1. GaAl2PAs2 (Imm2), (010) surface, 6.0 Å film: PBE+SOC ionisation energy 5.4 eV